First-principles data

Formula & Space group & Functional & Modulus of elasticity in shear [GPa] & E-modulus [GPa] \\
\hline
ScPtSn & P-62m, no. 189 & DFT (r2SCAN) & 51.6 & 137 \\